DFT results

Compound; Space group; Theory; L*; CIELAB a* (+ red, − green); CIE 1976 b* coordinate; CIELAB chroma
Ca3Ir4Sn4; I-43m; DFT-r2SCAN; 70; -2; 4; 4
YZrPSe; R3m; DFT-r2SCAN; 65; 10; 10; 14
YPtAu; Cmcm; DFT-r2SCAN; 74; -4; 1; 4
NiIrGe2; P21/m; DFT-r2SCAN; 75; 1; 0.00; 1